formula  symmetry  functional  density ρ [g/cm³]  decomposition energy (negative if stable) [meV per atom]
MnICl  C2/m, No. 12  r²SCAN+U  3.98  12